Compound & Space group & Method & Mean net atomic charge of K from Bader analysis [e] & Mean net atomic charge of Au from Bader analysis [e] & Mean net atomic charge of Pa from Bader analysis [e] & Mean net atomic charge of Te from Bader analysis [e] \\
\hline
KAuPaTe3 & Cmcm, orthorhombic & r2SCAN+rVV10 & 0.81 & -0.43 & 1.91 & -0.76 \\